Task: estimate the DFT (PBEsol) result for the band of the bend of OH bonded to Si (the lower in wavenumber of 2 such; one mode per cell) at the reacting site after the step O-HfCl3* + NH3 → O-HfCl2(NH2)* + HCl (earlier: HfCl4 binds at O-H and loses Cl as HCl) on α-cristobalite SiO2(101) surface with 4.9 single silanol groups per nm² (simulation cell of 1.6 nm²) (remark: such values missed their lab check in r2SCAN+rVV10; the product may have lower forms; less sure, as it couples to atoms that were held).
Answer: harmonic vibrational wavenumber ν̃ 873 cm-1

Q: What does r2SCAN meta-GGA give for a defect pair of arsenic on a lattice site and the carbon interstitial (As_Si–C_i) in silicon (charge -1, Cs symmetry, local vibrational mode: the 2nd highest of 2, mainly a stretch of As-C)?
A: The ω_harm is 749 cm-1, the ω_harm (64-site cell, 1 k-point) is 744 cm-1 and the vibrational frequency in the harmonic approximation with the defect's C labelled as ¹³C rather than ¹²C is 724 cm-1.

Task: estimate the HSE06 at r²SCAN's lattice result for a defect pair of silicon-site carbon and nitrogen-site oxygen (CSi–ON) in beta-silicon nitride in P6_3/m (charge -2, C1 symmetry, local vibrational mode: the highest of 2 found about its light atoms, an asymmetric Si-O-Si stretch) (remark: may lie within the host's longitudinal optical band).
Answer: ω_harm 1173 cm-1

Task: estimate the PBEsol at r²SCAN's lattice result for hafnium-site beryllium (BeHf) in monoclinic hafnium oxide in P2_1/c (charge -2, C1 symmetry, local vibrational mode: the 2nd highest of 2) (remark: its lab check passed, but had no case like this; may lie within the host's longitudinal optical band).
Answer: ω_harm 857 cm-1